{"compound": "hydroxylated cubic bixbyite In2O3(111) with 3.4 bridging OH groups per nm²", "system": "reaction O-InMe2* + O3 → O-InMe(CH2-OOOH)* (oxidant's insertion; following O-H* + InMe3 → O-InMe2* + CH4; the grafted In is bonded to one O and one OH of the surface), cell cross-section 1.78 nm² parallel to the surface", "method": "transition-state theory on HSE06-D3(BJ)//r2SCAN+rVV10", "remark": "not checked against measurements; a higher saddle may lie on the way; a lower path may exist; one determinant describes ozone poorly", "log10 of the reaction rate per free site in s⁻¹ from the gas at 1 Torr and 100 °C": -2.0, "log10 of the reaction rate per free site in s⁻¹ from the gas at 1 Torr and 200 °C": -1.3, "log10 of the reaction rate per free site in s⁻¹ from the gas at 1 Torr and 300 °C": -0.8, "log10 of the reaction rate per free site in s⁻¹ from the gas at 1 Torr and 400 °C": -0.3, "log10(k/s⁻¹) from the adsorbed state at 100 °C": 2.5, "log10(k/s⁻¹) from the adsorbed state at 200 °C": 4.8}